[PBEsol+D3(BJ)] monoclinic Ba5Sb4 in P21/c, No. 14, point defect Bi_Sb (7-fold site), on 1 of 16 sublattice sites (remark: doubtful: it includes the strain energy of another functional's geometry): substitution energy = 0.3 eV
[GGA-PBEsol] SnPd5Se2, neutral point defect V_Se in a sheet, periodic cell with 32 atoms (remark: doubtful): work function = 4.9 eV
[WC] Ba2AuN in R-3m, (11-20) surface, 18.0 Å film: ionization potential = 2.1 eV
[HSE] tetragonal Ga2ZnV (100) surface in I-4m2, No. 119, film 3.6 angstroms in thickness: theoretical band gap = 0.0 eV
[PET-MAD-S 1.6 (machine-learned potential)] triclinic In8N4P2SbAs in P1, No. 1: shear modulus (Hill average) = 29.38 GPa, Young's modulus (Hill average) = 78.44 GPa, highest zone-centre vibration of the computed cell = 516.7 cm⁻¹, energy of mixing from In4N2PAs and In4N2PSb in the Cm structure = 6.558 meV/atom, Poisson's ratio (Hill average) = 0.335, Vickers hardness (empirical estimate) = 4.436 GPa
[HISS] rhombohedral AuRh4Ti3 (10-10) surface in R-3m, No. 166, film 6.3 angstroms in thickness: density of states within about 0.2 eV of the Fermi level = 0.429 states/eV per atom
[PBEsol+DMFT] tetragonal GaMnGe in P4/nmm, No. 129: largest lasting moment of a d shell in the paramagnet = 2.480 μB, largest instantaneous moment of a d shell = 2.946 μB
[r²SCAN] tetragonal ZnCu2Cl4 in I-42m, No. 121: mean electron effective mass = 0.35 electron masses
[r²SCAN+rVV10] La2NiZnO6 in C2/m, neutral La vacancy, 40-atom cell: largest spin moment on one atom = 0.501 μB
[HSE] Ca2Ag3AlSn4 in P-4m2, neutral Ca vacancy, 30-atom cell, from the pure elements (remark: doubtful: it includes the strain energy of another functional's geometry): formation energy = 2.7 eV
[SOGGA] NiTaO4 in I41md, (110) surface, 11.6 Å film: largest spin moment on one atom = 0.804 μB
[GGA-PBEsol] orthorhombic ZnHg3S2Se2 in Cmm2, No. 35, neutral point defect Hg_Zn, supercell size: 32 atoms, reference: pure elements: formation energy = 1.1 eV
[HSEsol] Ir3Ga2Al in P4/mmm, (101) surface, 8.6 Å film: work function = 4.2 eV
[r²SCAN] tetragonal GaIn4Hf2 (100) surface in P4/mbm, No. 127, film 10.0 angstroms in thickness: mean distance to the nearest neighbour = 2.880 Å, distance between the film's outermost nuclei = 9.276 Å, shortest distance between two atoms = 2.781 Å
[r²SCAN] trigonal Sn6CuCo3 in P3m1, No. 156: density of states within about 0.4 eV of the Fermi level = 0.547 states/eV per atom, energy of mixing from Cu2Sn3 and Co2Sn3 in the P63/mmc structure = -19.86 meV/atom
[r²SCAN+D3(BJ)] rhombohedral indium monotelluride in R-3m, No. 166, 2D sheet, 1-layer: cleavage energy = 0.2 J/m²